r²SCAN+rVV10 with HSE06 band edges run on I41md NbP(103) on Pc Ag2ZnSiS4(010) (remark: this method failed a lab check: a barrier's change between two metals on one substrate) finished: electron barrier = 1.40 eV, hole barrier = 1.58 eV
r²SCAN+rVV10 with HSE06 band edges run on P63/mmc Mg(10-10) on I-42d CuBS2(101) (remark: this method failed a lab check: a barrier's change between two metals on one substrate) finished: electron barrier = 1.38 eV, hole barrier = 1.35 eV
r²SCAN+rVV10 with HSE06 band edges run on aluminum(100) (Fm-3m)/lanthanum oxyorthosilicate (010) (P2_1/c) contact, fit 4 (remark: this method failed a lab check: a barrier's change between two metals on one substrate) finished: electron barrier = 2.18 eV, hole barrier = 4.06 eV
r²SCAN+rVV10 with HSE06 band edges run on zirconium digermanide (010) (Cmcm)/strontium tungstate (001) (I4_1/a) contact (remark: this method failed a lab check: a barrier's change between two metals on one substrate) finished: electron barrier = 1.25 eV, hole barrier = 4.70 eV
r²SCAN with HSE06 band edges run on C49-TiSi2–gallium arsenide (110) interface (remark: this method failed a lab check: a barrier's change between two contacts on one III–V crystal; this method failed a lab check: a barrier's change between two nitrides or other such compounds on Si or Ge) finished: electron barrier = 0.373 eV, hole barrier = 0.853 eV
r²SCAN+rVV10 with HSE06 band edges run on nickel(001) on top of tin dioxide (101) (rutile structure) finished: electron barrier = -0.0635 eV
r²SCAN+rVV10 with HSE06 band edges run on discandium carbide (0001) (P-3m1)/silicon nitride (10-10) (P6_3/m) contact (remark: this method failed a lab check: a barrier's change between two metals on one substrate) finished: electron barrier = 3.25 eV, hole barrier = 2.54 eV
r²SCAN with HSE06 band edges run on tantalum diboride–cadmium sulfide (0001) interface (remark: this method failed a lab check: a barrier's change between two contacts on one III–V crystal; this method failed a lab check: a barrier's change between two nitrides or other such compounds on Si or Ge) finished: electron barrier = -0.321 eV, hole barrier = 2.48 eV
r²SCAN+rVV10 with HSE06 band edges run on P-3m1 Ta2C(0001) on P-3m1 BaMg2Sb2(0001) (remark: this method failed a lab check: a barrier's change between two metals on one substrate) finished: electron barrier = 0.132 eV, hole barrier = 1.03 eV
r²SCAN with HSE06 band edges run on Sb on In2AsP(110) (remark: this method failed a lab check: a barrier's change between two contacts on one III–V crystal; this method failed a lab check: a barrier's change between two nitrides or other such compounds on Si or Ge) finished: electron barrier = 0.0665 eV, hole barrier = 0.684 eV
r²SCAN+rVV10 with HSE06 band edges run on iron platinum (101) (P4/mmm)/disilicon dinitride oxide (110) (Cmc2_1) contact (remark: this method failed a lab check: a barrier's change between two metals on one substrate) finished: electron barrier = 4.06 eV, hole barrier = 2.59 eV
r²SCAN+rVV10 with HSE06 band edges run on P63/mmc Ti2AlN(0001) on Ia-3 Y2O3(110) (remark: this method failed a lab check: a barrier's change between two metals on one substrate) finished: electron barrier = 1.17 eV, hole barrier = 4.51 eV
r²SCAN with HSE06 band edges run on yttrium–gallium arsenide (110) interface (remark: this method failed a lab check: a barrier's change between two contacts on one III–V crystal; this method failed a lab check: a barrier's change between two nitrides or other such compounds on Si or Ge) finished: electron barrier = 0.636 eV, hole barrier = 0.589 eV [measured: Y on GaAs: Schottky barrier for electrons 0.71 eV (film, 1e+16 carriers per cm³, MOCVD-grown GaAs, metal deposited in UHV, I-V)]
r²SCAN+rVV10 with HSE06 band edges run on C2/c Cu6Sn5(001) on Fm-3m SrO(100) (remark: this method failed a lab check: a barrier's change between two metals on one substrate) finished: electron barrier = 1.89 eV, hole barrier = 2.89 eV
r²SCAN+rVV10 with HSE06 band edges run on indium(101) (I4/mmm)/silver indium selenide (110) (I-42d) contact (remark: this method failed a lab check: a barrier's change between two metals on one substrate) finished: electron barrier = -0.0665 eV, hole barrier = 0.949 eV
r²SCAN+rVV10 with HSE06 band edges run on platinum(111) (Fm-3m)/praseodymium aluminate (0001) (R-3c) contact (remark: this method failed a lab check: a barrier's change between two metals on one substrate; 4f levels left out) finished: electron barrier = 2.36 eV, hole barrier = 3.09 eV